InGa2N3 (P3m1) was studied in DFT-LDA (remark: doubtful), where its ΔH_f equals -0.49 eV per atom.
Within rVV10, MoWTe4 (P-6m2) is found to have a calculated direct band gap of 0.831 eV.